Calculated properties

r2SCAN with HSE06 band edges run on hafnium nitride contact on CdZnTe₂(110) (remark: this method failed a lab check: a barrier's change between two contacts on one III–V crystal; this method failed a lab check: a barrier's change between two nitrides or other such compounds on Si or Ge) finished: Schottky barrier to the conduction band = 0.348 eV, Schottky barrier to the valence band = 1.13 eV
r2SCAN+rVV10 run on hafnium diboride (112̄0) (P6/mmm) on top of hafnium monosilicide (210) (Pnma) finished: ideal work of separation (W_sep) = 3.50 J/m2, shortest interatomic distance across the interface = 2.04 Å, contact potential difference (CPD) = 0.0494 eV
r2SCAN+rVV10 with HSE06 band edges run on magnesium selenide (100) (Fm3̄m)/Ba₃GeO(010) (Pnma) interface finished: valence band lineup (MgSe measured from Ba₃GeO) = -2.27 eV, conduction band lineup (MgSe measured from Ba₃GeO) = -0.314 eV
r2SCAN+rVV10 run on VTc(110) (Pm3̄m) on top of gallium phosphide (110) (F4̄3m) finished: shortest interatomic distance across the interface = 2.31 Å, interfacial dipole = 0.0601 eV
r2SCAN+rVV10 run on Im-3m K(110) on P4mm PbTiO3(100) finished: shortest interatomic distance across the interface = 2.62 Å, interfacial dipole = -1.20 eV
r2SCAN+rVV10 run on iridium monosilicide (011) (Pnma) on top of Ag₃PSe₄(110) (Pmn2₁) finished: shortest interatomic distance across the interface = 2.33 Å, interfacial dipole = -0.149 eV
r2SCAN+rVV10 run on Ti₅Si₄(001) (P4₁2₁2) on top of tungsten(100) (Im3̄m) finished: ideal work of separation (W_sep) = 5.29 J/m2, shortest interatomic distance across the interface = 2.47 Å, contact potential difference (CPD) = -0.387 eV
r2SCAN+rVV10 run on silver gallium sulfide (101) (I4̄2d) on top of silicon(111) (Fd3̄m), coincidence cell 2 finished: shortest interatomic distance across the interface = 2.23 Å
an optimally tuned hybrid (PBE-based, with a spin-orbit correction) run on fergusonite lutetium niobate (C2/c) finished: calculated direct–fundamental bandgap difference (optimally tuned hybrid functional) = 0.09 eV
r2SCAN+rVV10 with HSE06 band edges run on boron nitride (100) (F4̄3m)/potassium magnesium fluoride (100) (Pm3̄m) interface finished: valence band lineup (BN measured from KMgF₃) = 4.72 eV, conduction band lineup (BN measured from KMgF₃) = 0.718 eV
r2SCAN+rVV10 run on Co₂FeSi(110) (Fm3̄m) on top of niobium disilicide (101̄0) (P6₂22) finished: ideal work of separation (W_sep) = 3.54 J/m2, shortest interatomic distance across the interface = 2.24 Å, contact potential difference (CPD) = 0.579 eV
DFT (r2SCAN) run on amorphous hafnium oxide with a Hf₃Si overlayer (remark: a learned potential made the glass) finished: electrode work function (WF) after interface cleavage = 3.47 eV, unrelaxed W_sep = 3.58 J/m2
r2SCAN+rVV10 with HSE06 band edges run on silicon diselenide (010) (Ibam)/indium phosphide (100) (F4̄3m) interface finished: valence band lineup (SiSe₂ measured from InP) = -1.86 eV, conduction band lineup (SiSe₂ measured from InP) = -0.583 eV
r2SCAN+rVV10 run on gold(001) deposited on niobium pentoxide (111) finished: interface distance d_int = 2.06 Å
r2SCAN+rVV10 run on TmMg(100) (Pm3̄m) on top of antimony(0001) (R3̄m) finished: ideal work of separation (W_sep) = 2.43 J/m2, shortest interatomic distance across the interface = 2.88 Å, contact potential difference (CPD) = -1.12 eV
r2SCAN+rVV10 run on CoGa(110) (Pm3̄m) on top of lead sulfide (100) (Fm3̄m) (remark: this method failed a lab check: work of separation) finished: ideal work of separation (W_sep) = 1.15 J/m2